Task: estimate the binary-encounter-Bethe (BEB) theory on Hartree-Fock orbitals with an ωB97M-V threshold result for gaseous CrF4 (name: chromium tetrafluoride) (remark: not checked against measurements; its ionization threshold is unsure; Hartree-Fock's electronic state may differ from DFT's).
Answer: total electron-impact ionization cross section at 200 eV 6.05 Å², total electron-impact ionization cross section at 500 eV 4.19 Å² and total electron-impact ionization cross section at 1000 eV 2.72 Å²

Q: What does binary-encounter-Bethe (BEB) theory on Hartree-Fock orbitals with an ωB97M-V threshold give for gaseous GeFCl3 (name: trichlorofluorogermane) (remark: not checked against measurements)?
A: The total electron-impact ionization cross section at 200 eV is 9.24 Å², the total electron-impact ionization cross section at 500 eV is 5.46 Å² and the total electron-impact ionization cross section at 1000 eV is 3.32 Å².

Task: estimate the binary-encounter-Bethe (BEB) theory on Hartree-Fock orbitals with an ωB97M-V threshold result for gaseous C3F8 (name: octafluoropropane) (remark: not checked against measurements; its ionization threshold is unsure).
Answer: total electron-impact ionization cross section at 200 eV 10.4 Å², total electron-impact ionization cross section at 500 eV 7.19 Å² and total electron-impact ionization cross section at 1000 eV 4.66 Å²

Task: estimate the binary-encounter-Bethe (BEB) theory on Hartree-Fock orbitals with an ωB97M-V threshold result for gaseous CHF2Cl (name: chlorodifluoromethane) (remark: not checked against measurements).
Answer: total electron-impact ionization cross section at 200 eV 5.65 Å², total electron-impact ionization cross section at 500 eV 3.57 Å² and total electron-impact ionization cross section at 1000 eV 2.23 Å²

Q: What does binary-encounter-Bethe (BEB) theory on Hartree-Fock orbitals with an ωB97M-V threshold give for gaseous C2F6 (name: hexafluoroethane) (remark: not checked against measurements; its ionization threshold is unsure)?
A: The total electron-impact ionization cross section at 200 eV is 7.66 Å², the total electron-impact ionization cross section at 500 eV is 5.28 Å² and the total electron-impact ionization cross section at 1000 eV is 3.42 Å².

Q: What does binary-encounter-Bethe (BEB) theory on Hartree-Fock orbitals with an ωB97M-V threshold give for gaseous SiHF3 (name: trifluorosilane) (remark: not checked against measurements)?
A: The total electron-impact ionization cross section at 200 eV is 4.78 Å², the total electron-impact ionization cross section at 500 eV is 3.16 Å² and the total electron-impact ionization cross section at 1000 eV is 2.02 Å².

Q: What does binary-encounter-Bethe (BEB) theory on Hartree-Fock orbitals with an ωB97M-V threshold give for gaseous OsF6 (name: osmium hexafluoride) (remark: not checked against measurements; its ionization threshold is unsure; Hartree-Fock's electronic state may differ from DFT's)?
A: The total electron-impact ionization cross section at 200 eV is 8.42 Å², the total electron-impact ionization cross section at 500 eV is 5.79 Å² and the total electron-impact ionization cross section at 1000 eV is 3.75 Å².

Q: What does binary-encounter-Bethe (BEB) theory on Hartree-Fock orbitals with an ωB97M-V threshold give for gaseous IrOF4 (name: tetrafluorooxoiridium) (remark: not checked against measurements; its ionization threshold is unsure; Hartree-Fock's electronic state may differ from DFT's)?
A: The total electron-impact ionization cross section at 200 eV is 8.02 Å², the total electron-impact ionization cross section at 500 eV is 5.43 Å² and the total electron-impact ionization cross section at 1000 eV is 3.49 Å².

Q: What does binary-encounter-Bethe (BEB) theory on Hartree-Fock orbitals with an ωB97M-V threshold give for gaseous SiF2(OH)2 (name: difluorodihydroxysilane) (remark: not checked against measurements)?
A: The total electron-impact ionization cross section at 200 eV is 6.50 Å², the total electron-impact ionization cross section at 500 eV is 4.23 Å² and the total electron-impact ionization cross section at 1000 eV is 2.68 Å².

Q: What does binary-encounter-Bethe (BEB) theory on Hartree-Fock orbitals with an ωB97M-V threshold give for gaseous CF2Cl2 (name: dichlorodifluoromethane) (remark: not checked against measurements)?
A: The total electron-impact ionization cross section at 200 eV is 7.41 Å², the total electron-impact ionization cross section at 500 eV is 4.59 Å² and the total electron-impact ionization cross section at 1000 eV is 2.84 Å².

Q: What does binary-encounter-Bethe (BEB) theory on Hartree-Fock orbitals with an ωB97M-V threshold give for gaseous InF2Cl (name: chlorodifluoroindium) (remark: not checked against measurements)?
A: The total electron-impact ionization cross section at 200 eV is 7.07 Å², the total electron-impact ionization cross section at 500 eV is 4.60 Å² and the total electron-impact ionization cross section at 1000 eV is 2.92 Å².

Task: estimate the binary-encounter-Bethe (BEB) theory on Hartree-Fock orbitals with an ωB97M-V threshold result for gaseous InF3 (name: indium trifluoride) (remark: not checked against measurements).
Answer: total electron-impact ionization cross section at 200 eV 6.06 Å², total electron-impact ionization cross section at 500 eV 4.16 Å² and total electron-impact ionization cross section at 1000 eV 2.70 Å²